Calculated properties

When rhombohedral ordered In₀.₂₅Al₀.₇₅P₀.₅Sb₀.₅ (R3m) is calculated with vdW-DF2, the harmonic average of the effective mass of holes over crystal directions is 0.207 m_0.

When monoclinic V₂SrO₆ (C2/m) is calculated with r²SCAN, the harmonic average of the effective mass of holes over crystal directions is 1.627 m_0.

We ran r²SCAN on Cs2CuAuBr6 (I4/mmm) and found that its harmonic average of the effective mass of holes over crystal directions is 0.308 m_0.

We ran BLYP on rhombohedral AgNa₄Cl₅ (R3̄m) and found that its harmonic average of the effective mass of holes over crystal directions is 2.027 m_0.

When orthorhombic ordered In₀.₅Ga₀.₅S₀.₅Se₀.₅ (Pmn2₁) is calculated with LDA, the harmonic average of the effective mass of holes over crystal directions is 0.376 m_0.

When Y3CuO6 (P-1) is calculated with PBEsol (remark: doubtful), the harmonic average of the effective mass of holes over crystal directions is 1.365 m_0.

We ran HSE06 on CaZn2TeO6 (R3) and found that its harmonic average of the effective mass of holes over crystal directions is 3.533 m_0.

We ran r2SCAN+rVV10 on rhombohedral ZrSnO₃ (R3̄) and found that its harmonic average of the effective mass of holes over crystal directions is 0.573 m_0.

When a two-dimensional crystal of beta-As₂Te₃ (3 layers) is calculated with MS2, the harmonic average of the effective mass of holes over crystal directions is 0.262 m_0.

We ran PBEsol on tetragonal SrHN (I4mm) and found that its harmonic average of the effective mass of holes over crystal directions is 0.802 m_0, its Voigt–Reuss–Hill shear modulus is 25.01 GPa, its VRH-averaged elastic modulus E is 66.12 GPa, its single-crystal elastic constant C11 is 132.3 GPa and its single-crystal elastic constant C12 is 27.65 GPa.

When a two-dimensional crystal of trigonal SrH₂S₂ (P3̄m1) (4 layers) is calculated with r2SCAN+D4, the harmonic average of the effective mass of holes over crystal directions is 0.836 m_0.

We ran rVV10 on a two-dimensional crystal of monoclinic ordered GaSe₀.₅S₀.₅ (Pm) (1 layer) (remark: doubtful) and found that its harmonic average of the effective mass of holes over crystal directions is 2.803 m_0.

When tetragonal Ag₂MgGeS₄ (I4̄) is calculated with r²SCAN (remark: doubtful), the harmonic average of the effective mass of holes over crystal directions is 0.848 m_0.

We ran PBEsol on rhombohedral Sr₃SiN₃ (R3̄) (remark: doubtful: the gap is so narrow that the bands may be inverted) and found that its harmonic average of the effective mass of holes over crystal directions is 0.576 m_0.

When monoclinic Hg₂Ag₄SeSI₄ (Cm) is calculated with HSE06, the harmonic average of the effective mass of holes over crystal directions is 2.061 m_0.

When orthorhombic ordered Na₀.₇₅Li₀.₂₅S (C222) is calculated with vdW-DF3-opt1 (remark: doubtful), the harmonic average of the effective mass of holes over crystal directions is 1.046 m_0.